Crystal	Space group	System	Functional	Remark	Result
monoclinic ZrO2	P21/c	As on O's site, on the O site with 3 Zr neighbours at a mean 2.09 Å, net spin 1 μB at charge 0 and 0 μB at charge -1	HISS	it has rearranged away from the named sites; one charge is never the lowest (negative U); the host also self-traps holes; such values missed their lab check	PL FWHM (0 K, hole capture, initial charge -1) 0.50 eV
α-Al2O3	-	substitutional As impurity at the Al site (As_Al), total spin moment of 1 μB in the -3 charge state and 0 μB in the -4 charge state, with a metastable structure in the -4 charge state	HSE06	one charge is never the lowest (negative U); an unsure charge correction; such values missed their lab check	PL FWHM (0 K, hole capture, initial charge -4) 0.70 eV
baddeleyite-type HfO2	-	complex formed by a substitutional C impurity at the O site and a missing O atom (C_O–V_O), O sites: CN = 4 to Hf, d_avg = 2.20 Å, and CN = 3 to Hf, d_avg = 2.08 Å, M = 0 μB (q = 0), 1 μB (q = -1)	HISS	the host also self-traps holes; such values missed their lab check	PL FWHM (0 K, hole capture, initial charge -1) 0.50 eV
diamond-cubic Ge	-	complex formed by a substitutional As dopant and a substitutional C dopant (As_Ge–C_Ge), spin magnetic moments of 1 and 0 μB in charge states 0 and -1, respectively	HISS	the pair isn't bound at some charges; such values missed their lab check	PL FWHM (0 K, hole capture, initial charge -1) 0.15 eV
c-BAs	-	As-on-B antisite (As_B), spin magnetic moments of 1 and 0 μB in charge states +1 and 0, respectively	r2SCAN	such values missed their lab check	photoluminescence linewidth at 0 K for recombination of a conduction-band electron with the defect in charge state +1 0.09 eV; PL FWHM (0 K, hole capture, initial charge 0) 0.10 eV
rutile TiO2	P42/mnm	Co on Ti's site, net spin 1 μB at charge 0 and 2 μB at charge -1, in a metastable form at charge -1	HSE06	the same atoms are lower as another defect; a lower electronic state was found; depends on the cell's size; such values missed their lab check	photoluminescence linewidth at 0 K for recombination of a conduction-band electron with the defect in charge state 0 0.50 eV
beta-Ga2O3	C2/m	P on O's site, on the O site with 3 Ga neighbours at a mean 1.91 Å, net spin 0 μB at charge +3 and 1 μB at charge +2, in a metastable form at charge +3	DD-r²SCAN	it has rearranged away from the named sites; a lower electronic state was found; one charge is never the lowest (negative U); one vibration describes it poorly; the host also self-traps holes; such values missed their lab check	PL FWHM (0 K, hole capture, initial charge +2) 0.40 eV
4H-SiC	P63mc, No. 186	complex formed by a substitutional Sc impurity at the Si site and a missing Si atom (Sc_Si–V_Si), Si_k–Si_k site pair, M(q = 0) = 1 μ_B, M(q = -1) = 2 μ_B	DD-r²SCAN	the same atoms are lower as another defect; the spin is unsure; may be a broken-symmetry spin state; such values missed their lab check	photoluminescence linewidth at 0 K for recombination of a conduction-band electron with the defect in charge state 0 0.36 eV; PL FWHM (0 K, hole capture, initial charge -1) 0.43 eV